Simulation summary

Formula; Space group; System; Functional; Computed lowest direct band-gap energy E_dir [eV]; experimental value
O4S2SnSr2Zr; I4/m; -; WC; 3.040; -
α-BiF3; -; -; HSE06@PBE; 6.060; -
SiGe7; P-43m; -; r2SCAN; 0.696; -
antifluorite GeMg2; Fm-3m; constrained to the Mg2Si lattice; HSE06; 1.872; unstrained GeMg2 (fluorite, Fm-3m): smallest direct gap 1.6 eV (Γ15 to Γ1 transition, from optical spectra)